When the (110) Ni4Sc5Zn surface (space group P4/mmm) (6.7 Å film) is calculated with HSE, the calculated band gap Eg is 0.0 eV.
When Mo substituting for Cr in CrRh7 (space group Fm-3m) (1 in 4) is calculated with r²SCAN, the length of lattice vector a is 7.602 angstrom, the average nearest-neighbor distance at the 12-coordinate dopant site is 2.681 angstrom and the change in average atomic volume is 0.480 %.